{"compound": "NiO2", "space_group": "Fd-3m, No. 227", "system": "(210) slab, spin polarisation off", "method": "r2SCAN+U", "surface formation energy [J m⁻²]": 1.9}